First-principles data

## melt-quenched amorphous InGaZnO4 (quench rate 3 K/ps), O atom (neighbours Zn at 1.98 Å (which has 4 O), In at 2.08 Å (5 O), In at 2.13 Å (5 O), In at 2.54 Å (4 O); 3.09 Å from the defect) at an O vacancy (charge 0; the missing O was bonded to 3 In; nearest metals In at 1.9 Å, In at 2.0 Å, In at 2.1 Å, Zn at 2.9 Å and Ga at 3.4 Å)
LAK ΔSCF on r2SCAN geometries results
remark: not checked against measurements; a learned potential made the glass
O 1s binding energy relative to the average for oxygen in the defect-free film: -0.42 eV

## Pca2₁ Hf0.5Zr0.5O2 with 3.12% Ta on cation sites and 1.56% N on anion sites, zero stress, single Zr16Hf15TaO63N SQS, homogeneous polarization switching via the tetragonal phase
GGA-PBEsol results
remark: not checked against measurements
ferroelectric switching barrier: 58.5 meV per formula unit
relative energy of the reversed state (initial state = 0, dopants not redistributed): -0.3 meV per formula unit
switched charge density along c divided by two (Ps): 54.3 μC/cm2

## gaseous GeHFCl, name: chlorofluorogermyl radical
binary-encounter-Bethe (BEB) theory on Hartree-Fock orbitals with an ωB97M-V threshold results
remark: not checked against measurements
ionization rate constant Kiz for Maxwellian electrons at Te = 2 eV: 1.4e-16 m³/s
ionization rate constant Kiz for Maxwellian electrons at Te = 3 eV: 1.2e-15 m³/s
ionization rate constant Kiz for Maxwellian electrons at Te = 5 eV: 8.5e-15 m³/s
ionization rate constant Kiz for Maxwellian electrons at Te = 10 eV: 4.7e-14 m³/s

## gas-phase dissociative electron attachment e⁻ + IrMeCl3 → IrCl3⁻ + CH3
r2SCAN-D4//ωB97X-D3(BJ) results
remark: not checked against measurements; a ground state's spin is unsure
thermodynamic energy threshold E_thr at 0 K: -0.91 eV

## the reaction SiHI2* → SiHI* + I* on Si-terminated C49-TiSi2(021) (axes a < c < b)
harmonic transition-state theory on rev-vdW-DF2 results
remark: this method missed its lab check on barriers; the saddle has no imaginary mode on a rigid slab; the surface itself rearranges
base-10 logarithm of the per-site reverse rate constant in s⁻¹ at 300 °C and unit coverages: 7.2

## gaseous WO2I, name: iododioxotungsten
ωB97M-V//ωB97X-D3(BJ) results
W 5d contribution to the orbital from which the electron is removed in vertical ionisation: 58 %
W 6s contribution to the orbital from which the electron is removed in vertical ionisation: 23 %
O 2p contribution to the orbital from which the electron is removed in vertical ionisation: 12 %
RMS radius of the vertically ionized orbital: 1.5 Å

## PtAl (P213), substrate-free layer, 0.69 nm thick, parallel to the (110) plane, 12 atomic planes, both surfaces ending in Al 0.65 Å above the adjacent Al/Pt plane as cut, [1-10] transport direction, at 300 K
PBEsol on rescaled r2SCAN geometries results
remark: not checked against measurements
ballistic conductance per unit width for a Fermi level shift of -0.2 eV: 5.02 G₀/nm
ballistic conductance per unit width for a Fermi level shift of -0.1 eV: 4.41 G₀/nm
ballistic conductance per unit width for a Fermi level shift of +0.1 eV: 4.82 G₀/nm
ballistic conductance per unit width for a Fermi level shift of +0.2 eV: 4.51 G₀/nm

## OH-terminated amorphous HfO2 (6.7 OH nm⁻²), reaction O-H* + MoO2Cl2 → O-MoO2Cl* + HCl at a full inhibitor layer of acetylacetone (enol) (bound by Hacac + OH* → C5H7O2* + H2O; 3.3 per nm²), A = 1.19 nm² per cell
HSE06-D3(BJ)//r2SCAN+rVV10 results
remark: not checked against measurements; from a constrained structure, not a true saddle; one patch of a glass that a learned potential made
ΔE‡ relative to the separated reactants: 0.15 eV
activation barrier from the adsorbed state: 0.94 eV
ETS(inhibited) − ETS(uninhibited), each at its best site: 1.31 eV

## the gas-phase dissociation GaMe(NH2)2⁺ → Ga(NH2)2 + CH3⁺
ωB97M-V//ωB97X-D3(BJ) results
remark: not checked against measurements
fragmentation energy at 0 K: 4.46 eV

## F-terminated amorphous SiO2 (4.1 F nm⁻²), C atom (in CH3AlCl; bonded to 3 H and Al) of reacted AlMe2Cl (split into CH3AlCl (on O) and CH3 (on Si)), 0.69 nm⁻² coverage
HSE06 ΔSCF on r2SCAN+rVV10 geometries results
remark: not checked against measurements; one small patch, and a learned potential made the glass; the surface is metastable, as it has a lower form; other products may be lower
C 1s XPS chemical shift vs. gas-phase Al(CH3)2Cl (its C bonded to 3 H and Al): -0.52 eV

## carbon-doped oxide (SiCOH) with two CH3 for every three Si (amorphous Si27C18O45H54 model), reaction Si-O + CH3OH → Si-OCH3 + H-O of one molecule with one Si-O bond, via the lowest-energy TS located among the bonds studied
r2SCAN+rVV10 results
remark: barely checked against measurements; the glass is a bond-switching model; probably about 0.2 eV too low, to judge by coupled cluster on molecules
barrier height from the molecule's lowest-energy configuration adjacent to the bond: 1.28 eV

## D022 Al3Hf, J ⟂ [100] within the (001) surface plane, single crystal, diffuse surfaces with p = 0, Strukturbericht D0_22
r2SCAN + a Boltzmann size-effect model results
remark: not checked against measurements; its bulk resistivity comes from a calculation that missed its lab check
electrical resistivity as a 5 nm thin film at 295 K: 20.7 μΩ·cm
electrical resistivity as a 10 nm thin film at 295 K: 15.2 μΩ·cm
electrical resistivity as a 20 nm thin film at 295 K: 12.2 μΩ·cm

## the reaction cyclo[CH(O)CHCHCHCH]* + O* → cyclo[CCH(O)CHCHCH]* + OH* on Ru(10-15)
harmonic transition-state theory on rev-vdW-DF2 results
remark: this method missed its lab check on barriers
log₁₀(k1/s⁻¹), forward step, per site with θ = 1 for each adsorbed reactant, T = 200 °C: -1.8
log₁₀(k1/s⁻¹), forward step, per site with θ = 1 for each adsorbed reactant, T = 300 °C: 0.9
log₁₀(k1/s⁻¹), forward step, per site with θ = 1 for each adsorbed reactant, T = 400 °C: 2.7
base-10 logarithm of the per-site reverse rate constant in s⁻¹ at 300 °C and unit coverages: 2.6

## neutral S atom interacting with a neutral Ca atom in vacuum, Φ = V/VC, with VC the bare-nucleus Coulomb repulsion, lowest electronic state found
scalar-relativistic r2SCAN results
remark: not checked against measurements
screening function of the repulsive pair potential at 0.45 Å: 0.0972
screening function of the repulsive pair potential at 0.5 Å: 0.0812
screening function of the repulsive pair potential at 0.6 Å: 0.0594
screening function of the repulsive pair potential at 0.7 Å: 0.0455
screening function of the repulsive pair potential at 0.8 Å: 0.0344
screening function of the repulsive pair potential at 0.9 Å: 0.0248

## Al0.83Sc0.17N (wurtzite), In content 2.08% of cation sites, stress-free, Al39Sc8InN48 SQS supercell, one configuration
r2SCAN+rVV10 results
c-axis longitudinal speed of sound under open-circuit conditions: 9.73 km/s

## amorphous 2:1:1 indium-gallium-zinc oxide, In atom (with a share of the trapped electrons; neighbours O at 2.11, 2.17, 2.20 and 2.21 Å; nearest metal In at 2.86 Å; 3.76 Å from the defect) at an O vacancy holding one H (charge -1; as H on metal; the missing O was bonded to 1 In and 2 Ga; nearest metals Ga at 1.9 Å, In at 2.0 Å, Ga at 2.7 Å, Zn at 3.1 Å and Zn at 3.3 Å)
LAK on r2SCAN geometries results
remark: such values missed their lab check, which had only other elements; a learned potential made the glass; it may ionize in a larger cell; metals trap two of the electrons, and in HSE06 such forms are almost never as stable as charge +1; the sign means little, as η is near 1
¹¹⁵In nuclear quadrupole coupling constant (C_Q): 251 MHz
η (EFG): 0.92

## GaN (wurtzite), Er content 4.17% of cation sites, stress-free, one Ga46Er2N48 SQS, homogeneous ferroelectric reversal along the path through the layered-hexagonal nonpolar reference
r2SCAN+rVV10 results
mean anion displacement relative to the cations: 1.273 Å
Z* of an anion averaged over its travel: -2.97 e

## amorphous In-Ga-Zn oxide (In:Ga:Zn = 1:3:2), O atom (bonded to 1 Ga and 2 Zn; 3.30 Å from the defect) at interstitial H (charge -1; as H on metal; nearest metals Zn at 1.7 Å, Zn at 1.7 Å, Zn at 2.4 Å, Zn at 3.1 Å and In at 3.1 Å)
HSE06 on r2SCAN geometries results
remark: such values missed their lab check; a learned potential made the glass; usually not the lowest form at this charge
C_Q (e²qQ/h) of ¹⁷O: 5.49 MHz

## O at the asymmetric 104° grain boundary (2 -3 5)/(-1 0 -1) in MnP-type NiSi, lowest arrangement found, 3.16 solute atoms per nm²
r²SCAN results
remark: the solute changed the boundary's structure; may depend on the cell's size
minimum O-Si internuclear distance: 1.64 Å
average atoms-in-molecules (AIM) charge of the O solutes: -1.67 e
average volume of the Voronoi polyhedra around the O solute atoms: 12.7 Å^3

## amorphous In2O3, In atom (bonded to 5 O at 2.10 to 2.18 Å), defect-free, melt-quenched sample 1
r²SCAN results
remark: such values missed their lab check, which had only other elements; a learned potential made the glass
¹¹⁵In nuclear quadrupole coupling constant (C_Q): 297 MHz
η (EFG): 0.12

## diamond cubic Si (Fd-3m), interstitial Ge, charge +1, spin 1/2, about C3v symmetry, nucleus: Si with 4 Si at 2.38 to 2.40 Å and 1 Ge at 2.71 Å, 2.71 Å from the atom with the most spin
DD-PBE0 on HSE06 geometries results
remark: this charge is never the stable one; probably depends on the cell's size; the isotropic part lacks core polarization
Si-29 contact hyperfine constant: -123 MHz
anisotropic HF interaction constant b for ²⁹Si (defined by A∥ = a + 2b): 0.61 MHz

## ZnO (space group P6_3mc) doped with 8.8×10²⁰ cm⁻³ of In replacing 2.08% of the Zn atoms, neutral dopants in a periodic supercell, undoped r2SCAN lattice parameters, without SOC
TASK on r2SCAN geometries results
remark: the same calculation in HSE06 missed its lab check
computed change in the gap between the host-like VBM and CBM on doping: -0.144 eV

## SiOCN glass (H atomic fraction 11%, model stoichiometry Si40O40N18C10H14), one Ar atom, at the diffusion bottleneck of one supercell, ring containing 8 Si, 1 C, 2 N and 5 O, centred 2.12 Å from the nearest atom of the undistorted network, closest approach Ar···H 2.34 Å
PBE0-D3(BJ) on r2SCAN+rVV10 geometries results
remark: not checked against measurements; the glass is a bond-switching model
activation energy of permeability (peak of the lowest-barrier path across the glass, gas-phase reference): 0.51 eV
Ea for diffusion (highest transition state on the easiest route through the glass vs. the most stable site): 0.73 eV

## indium gallium oxide (amorphous, 1 In per 1 Ga), O atom (bonded to 3 Ga; 3.07 Å from the defect) at interstitial H (charge -1; as a hydroxyl; nearest metals Ga at 2.4 Å, Ga at 2.5 Å, Ga at 2.5 Å, Ga at 2.8 Å and In at 2.9 Å)
LAK on r2SCAN geometries results
remark: such values missed their lab check; a learned potential made the glass; it may ionize in a larger cell; metals trap two of the electrons, and in HSE06 such forms are almost never as stable as charge +1; includes a lasting rearrangement of the glass
C_Q (e²qQ/h) of ¹⁷O: 4.22 MHz